The band of the antisymmetric deformation of CH3 bonded to N (the higher in wavenumber of 2 such; 3 modes per cell) at the reacting site after the step O-Hf(C5H5)(NMe2)2* → O-HfH(C5H5)(NMe2)* + MeN=CH2 (earlier: HfCp(NMe2)3 binds at O-H and loses NMe2 as HNMe2) on (101) surface of α-cristobalite SiO₂ with 4.9 Q³ silanols/nm² (in-plane cell area of 1.6 nm²) was studied in DFT (PBEsol) (remark: not checked against measurements; the product may have lower forms; rough, from few k-points), where its per-cell infrared absorption intensity summed over x and y in the surface plane equals 13 km/mol.

The band of the Si-H stretch of SiH3 bonded to Si (mixed with the symmetric Si-H stretch of SiH2 bonded to Ge and Si; 3 modes per cell) at the reacting site after the step Si2H6(g) → Si2H5* + H* (at neighbouring atoms of two dimers in one row (bare Si and bare Ge)) on clean Si(001)-2×1 (2.4 nm² cell) was studied in DFT (PBEsol) (remark: not checked against measurements; the product may have lower forms), where its infrared intensity per cell for polarization perpendicular to the surface equals 70 km/mol.